First-principles data

1. one Mo atom adsorbed on two Zn monolayers grown pseudomorphically on Cu(100): r²SCAN+rVV10 (remark: a lower site may have been missed; the adatom is metastable, as it's lower once it enters or rearranges the surface; the adatom is partly embedded, or the surface buckles under it; probably depends on the cell's size; functionals disagree on its spin; the added element's arrangement is assumed) nearest Zn neighbor distance at the minimum-energy binding site 2.53 Å, vertical distance above the outermost atom of the clean surface, at the minimum-energy site 1.59 Å, Bader charge in the ground-state adsorption site 0.29 e, Hirshfeld spin moment (absolute value) of the adsorbed atom at its global-minimum adsorption site 3.41 μB
2. single W adatom at an A step (with a square microfacet) of Zn(0001): r²SCAN+rVV10 (remark: the adatom is metastable, as it's lower once it enters or rearranges the surface; the adatom is partly embedded, or the surface buckles under it; probably depends on the cell's size) dNN(Zn) at the step foot 2.42 Å, Bader atomic charge at the step foot 0.15 e, Hirshfeld spin moment, absolute value, at the step's foot 0.00 μB